Ga6ScMg5La3 (F222, no. 22) was studied in DFT (PBEsol), where its enthalpy of formation equals -0.46 eV per atom. Al2Au2Sr (P4/nmm, no. 129) was studied in WC, where its enthalpy of formation equals -0.69 eV per atom. Ni4AgAl5 (P4/mmm) was studied in SCAN (remark: doubtful: it includes the strain energy of another functional's geometry), where its enthalpy of formation equals -0.66 eV per atom. Within DFT (PBEsol), Cd3Pb3Se2Te4 (Cm) is found to have an enthalpy of formation of -0.34 eV per atom.